Computed values

Compound	Symmetry	Functional	Remark	Result
monoclinic Sn₃Pb₃C₄Ge₂	Cm, monoclinic	HSE06 hybrid DFT	-	DOS within ~0.4 eV of EF 0.073 states/eV per atom; mixing energy relative to Pb₃C₂Ge and Sn₃C₂Ge in the Imm2 structure 5.254 meV/atom
hexagonal SrAg₄Zn	P6̄m2, hexagonal	r2SCAN meta-GGA	doubtful	DOS within ~0.4 eV of EF 0.354 states/eV per atom
tetragonal Hf₃Fe₂Ni	P4/mmm, tetragonal	r²SCAN+rVV10	-	DOS within ~0.4 eV of EF 0.685 states/eV per atom
TaTi5C6	P-3m1	PBEsol+SOC	-	DOS within ~0.4 eV of EF 0.223 states/eV per atom